- rhombohedral CaB2NbO6 (space group R-3): r²SCAN lattice constant a 4.876 Å, c-axis lattice parameter 16.04 Å
- orthorhombic strontium thioaluminate (space group Cccm): r²SCAN lattice constant a 5.936 Å, b lattice parameter 10.55 Å, c-axis lattice parameter 10.59 Å
- monoclinic BaV3O8 (space group P2_1/m), Ga on the vanadium site (Ga_V) (site 3 of 3), 1/12 substitution: r²SCAN lattice constant a 7.416 Å, b lattice parameter 5.515 Å, c-axis lattice parameter 8.236 Å, average distance from the dopant site to its nearest neighbor 1.838 Å, ΔV_atom/V_atom 0.011 %
- tetragonal dilead molybdate (space group I4mm): r²SCAN+rVV10 lattice constant a 5.773 Å, c-axis lattice parameter 8.576 Å, D_calc 6.860 g/cm3, average nearest-neighbor distance ⟨dNN⟩ 1.977 Å, average distance between Pb and its 4 nearest neighbours 2.381 Å; vs experiment: Pb2MoO5 (C2/m): density 7.1 g/cm³ (single crystal)
- pilsenite (Bi4Te3), Ge on the Bi site (Ge_Bi) (6-fold site), 1/16 substitution: r²SCAN lattice constant a 4.427 Å, c-axis lattice parameter 43.76 Å, ⟨dNN⟩ (dopant site, 6-fold coordination) 3.095 Å, ΔV_atom/V_atom -1.589 %
- rhombohedral Al₆Ge₅ (space group R-3c), Bi at the Al position, 2.78% Bi-doped: r²SCAN lattice constant a 11.53 Å, c-axis lattice parameter 11.72 Å, ⟨dNN⟩ (dopant site, 5-fold coordination) 2.894 Å, ΔV_atom/V_atom 1.382 %
- L12 VIr3, Fe on the Ir site (Fe_Ir), x_Fe = 8.33%: r²SCAN lattice constant a 3.798 Å, ⟨dNN⟩ (dopant site, 12-fold coordination) 2.667 Å, ΔV_atom/V_atom -0.903 %
- rhombohedral InGa4As2Sb3 (space group R3m), Se on the Sb site (Se_Sb) (site 3 of 3), 1/9 substitution: r²SCAN lattice constant a 4.267 Å, c-axis lattice parameter 52.34 Å, ⟨dNN⟩ (dopant site, 4-fold coordination) 2.651 Å, ΔV_atom/V_atom -0.120 %
- cubic lutetium stannate (space group Fd-3m), Ta on the Lu site (Ta_Lu), 1/8 substitution: GGA-PBEsol lattice constant a 10.27 Å, ⟨dNN⟩ (dopant site, 8-fold coordination) 2.255 Å, ΔV_atom/V_atom -0.552 %
- triclinic Fe2Co3Pd3 (space group P-1): GGA-PBEsol lattice constant a 2.674 Å, b lattice parameter 4.378 Å, c-axis lattice parameter 8.628 Å, D_calc 10.16 g/cm3, average nearest-neighbor distance ⟨dNN⟩ 2.478 Å, average distance between Pd and its 12 nearest neighbours 2.643 Å
- orthorhombic Pb2SnSe3 (space group Cmmm): r²SCAN lattice constant a 6.137 Å, b lattice parameter 18.34 Å, c-axis lattice parameter 6.135 Å, D_calc 7.408 g/cm3, average nearest-neighbor distance ⟨dNN⟩ 3.033 Å, shortest interatomic contact 2.989 Å
- zinc-blende ZnS: r²SCAN lattice constant a 5.385 Å; vs experiment: a = 5.409 Å (β, 300 K)
- NiRhF6 (space group R-3): r²SCAN lattice constant a 4.916 Å, c-axis lattice parameter 13.47 Å
- orthorhombic InAl2As3 (space group Cmc2_1), Se on the As site (Se_As) (next to 3 Al and 1 In), x_Se = 16.7%: r²SCAN lattice constant a 12.53 Å, b lattice parameter 7.182 Å, c-axis lattice parameter 6.677 Å, ⟨dNN⟩ (dopant site, 4-fold coordination) 2.597 Å, ΔV_atom/V_atom 2.036 %
- rhombohedral Zn3In2Se6 (space group R3), Zr on the In site (Zr_In) (site 2 of 2), 1/6 substitution: r²SCAN lattice constant a 7.022 Å, c-axis lattice parameter 20.07 Å, ⟨dNN⟩ (dopant site, 4-fold coordination) 2.566 Å, ΔV_atom/V_atom 0.865 %
- chalcopyrite magnesium silicon phosphide, Ca on the Mg site (Ca_Mg), 1/10 substitution: r²SCAN lattice constant a 5.799 Å, c-axis lattice parameter 10.05 Å, ⟨dNN⟩ (dopant site, 4-fold coordination) 2.737 Å, ΔV_atom/V_atom 1.210 %
- HfTiSe4 (space group P-3m1): r²SCAN+D3(BJ) lattice constant a 3.656 Å, c-axis lattice parameter 24.42 Å
- orthorhombic YbMgSi (space group Pnma), Ag on the Mg site (Ag_Mg), 1/8 substitution: r²SCAN lattice constant a 7.249 Å, b lattice parameter 4.321 Å, c-axis lattice parameter 8.253 Å, ⟨dNN⟩ (dopant site, 4-fold coordination) 2.764 Å, ΔV_atom/V_atom -1.048 %
- LaIr2SnSb (space group Cmme), In substituting for Sn, 1 in 6: r²SCAN lattice constant a 6.249 Å, b lattice parameter 6.242 Å, c-axis lattice parameter 11.12 Å, ⟨dNN⟩ (dopant site, 4-fold coordination) 2.717 Å, ΔV_atom/V_atom -0.046 %
- monoclinic disodium cyanamide (space group C2/m): HSE lattice constant a 5.014 Å, b lattice parameter 4.984 Å, c-axis lattice parameter 5.610 Å, D_calc 2.182 g/cm3, average nearest-neighbor distance ⟨dNN⟩ 1.699 Å, cell angle beta (conventional cell) 111.0 degrees
- orthorhombic Sr2Pt4Ga3As (space group C222), Co on the Pt site (Co_Pt) (site 1 of 3), 1/12 substitution: r²SCAN (remark: doubtful: the cells may differ in a second way, such as a distortion that only some of them made, so their differences needn't come from the stated change) lattice constant a 6.250 Å, b lattice parameter 6.350 Å
- orthorhombic In2AlP3 (space group C222): r²SCAN lattice constant a 5.755 Å, b lattice parameter 17.26 Å, c-axis lattice parameter 5.762 Å
- tetragonal La2Sc2BiSb (space group I4mm): r²SCAN lattice constant a 4.574 Å, c-axis lattice parameter 16.90 Å, D_calc 6.559 g/cm3, average nearest-neighbor distance ⟨dNN⟩ 3.164 Å, average distance between Sc and its 12 nearest neighbours 3.355 Å
- copper molybdate-III, Ru on the Cu site (Ru_Cu), 1/4 substitution: GGA-PBEsol (remark: not the ground state) lattice constant a 4.576 Å, b lattice parameter 4.908 Å, c-axis lattice parameter 5.664 Å, ⟨dNN⟩ (dopant site, 4-fold coordination) 1.964 Å, ΔV_atom/V_atom -3.517 %